{"formula": "GeSe₂ with an amorphous structure", "case": "reaction Se-Se + H2S → Se-SH + H-Se of one molecule with one Se-Se bond, at one 2.34 Å bond picked for a low transition state, with the attacked Se bonded to 1 Se and 1 Ge, and the leaving Se to 1 Se and 1 Ge at an angle of 102° to the bond, with the molecule beside it, before it reacts", "xc": "r2SCAN+rVV10", "remark": "a learned potential made the glass", "Se–Se distance between the attacked center and the leaving atom [Å]": 2.33, "interatomic distance from the attacked Se center to the S of the reacting molecule [Å]": 3.22, "S–H distance (S from the molecule, H the transferred atom) [Å]": 1.34, "interatomic distance between the departing Se and the migrating H [Å]": 4.75}